Computed values

epsilon-MoO3, sheet, layer count 3; r2SCAN meta-GGA; electron effective mass 0.68 electron masses
Ti2N2O [Cc]; DFT (PBEsol) (remark: doubtful); electron effective mass 1.40 electron masses
monoclinic NbTaSc2O8 [P2, monoclinic]; DFT (PBE); electron effective mass 1.96 electron masses
trigonal Ga2BAl3As6 [P31m, trigonal]; DFT (PBEsol); electron effective mass 0.08 electron masses
hexagonal InTe [P-6m2, hexagonal], sheet, layer count 3; PBE+D3(BJ); electron effective mass 0.11 electron masses
cubic Rb3CsCl4 [Im-3m, cubic]; DFT (PBEsol); electron effective mass 0.36 electron masses
Mg2Zn2STe3 [Cm]; DFT (PBEsol); electron effective mass 0.16 electron masses
monoclinic In2Al4P3As3 [Cm, monoclinic]; r2SCAN meta-GGA; electron effective mass 0.34 electron masses
cubic NiYSb [F-43m, cubic]; r2SCAN+rVV10; electron effective mass 0.76 electron masses
monoclinic SnZr3Si4S2O14 [Pm, monoclinic]; DFT-LDA; electron effective mass 0.77 electron masses
monoclinic Ta2AlLaO8 [Cm, monoclinic]; DFT (PBE); electron effective mass 1.19 electron masses
orthorhombic ZnCdMgS3 [Cmc21, orthorhombic]; DFT (PBE); electron effective mass 0.20 electron masses
trigonal GaInSSe [P3m1, trigonal], sheet, layer count 2; PBE+D3; electron effective mass 0.17 electron masses
rhombohedral Ag6InLiO4 [R-3m, rhombohedral]; DFT (PBE); electron effective mass 0.33 electron masses
TaNb3N4 [C2]; RPBE (remark: doubtful); electron effective mass 0.55 electron masses
orthorhombic MgSiAsP [I212121, orthorhombic]; optB88-vdW; electron effective mass 0.35 electron masses